Calculated properties

## CuGa<sub>3</sub>Pd<sub>4</sub>Y<sub>2</sub> (P-4m2), neutral Ga on the Cu site, 40-atom cell
r2SCAN meta-GGA results
average outward relaxation of the first-neighbor shell around the defect: 0.022 angstrom
largest atomic shift in the host crystal: 0.064 angstrom

## Hg<sub>4</sub>Mg<sub>2</sub>S<sub>5</sub>Se (P1)
PET-MAD-S 1.6 (machine-learned potential) results
isotropic shear modulus μ (Hill approximation): 14.63 GPa
Young's modulus E in the Hill approximation: 40.22 GPa
ω<sub>max</sub>(Γ) of the simulation cell: 345.8 1/cm
mixing energy relative to MgHg<sub>2</sub>S<sub>3</sub> and MgHg<sub>2</sub>Se<sub>3</sub> in the Cm structure: 5.437 meV atom⁻¹
Voigt-Reuss-Hill Poisson ratio ν<sub>VRH</sub>: 0.375
polycrystalline P-wave velocity: 3.516 km s⁻¹

## ZrNb2C2 (Immm), (100) surface, 9.7 Å film
r2SCAN+SOC results
D(E) averaged from about 0.2 eV below to about 0.2 eV above E<sub>F</sub>: 0.406 states/eV per atom

## GaPdY<sub>2</sub> (Fm-3m), (110) surface plane, 12.4 Å film
r2SCAN meta-GGA results
D(E) averaged from about 0.2 eV below to about 0.2 eV above E<sub>F</sub>: 0.721 states/eV per atom

## BaBi<sub>2</sub>O<sub>6</sub> (P-31m)
DFT-LDA results
calculated band-gap energy: 1.19 eV
observed: optical gap 2.6 eV (diffuse reflectance)

## TiMn2Ga5 (I4/mmm), (100) surface, 9.5 Å film
HSE06 hybrid DFT results
remark: doubtful: it includes the strain energy of another functional's geometry
specific surface energy: 1.12 J m⁻²

## CaIn<sub>3</sub> (P6<sub>3</sub>/mmc), neutral Ca on the In site, 24-atom cell, Ca-rich
r2SCAN+SOC results
remark: doubtful: it includes the strain energy of another functional's geometry
energy of formation: -0.72 eV

## ClH<sub>2</sub>La, neutral Cl vacancy in a sheet, 72-atom cell, from the pure elements
vdW-DF2 results
remark: doubtful: it includes the strain energy of another functional's geometry
energy of formation: 4.36 eV

## AlB<sub>2</sub>N<sub>3</sub> (P6<sub>3</sub>mc), substitutional Si impurity at the Al site, 25% Si
WC results
M<sub>tot</sub> per cell: 0.905 μB
largest on-site spin moment: 0.176 μB

## B<sub>2</sub>NP (R3m), (11-20) surface plane, 5.8 Å film
HSE06 hybrid DFT results
calculated minimum direct band gap: 1.757 eV

## Pb<sub>3</sub>S<sub>4</sub>Sn (P-1), neutral Pb on the Sn site, 32-atom cell, from the pure elements
optB88-vdW results
remark: doubtful: it includes the strain energy of another functional's geometry
energy of formation: -0.25 eV

## PtCoMn4 (P21/m)
DFT (PBEsol) results
remark: doubtful
volume per atom: 11.7 A^3/atom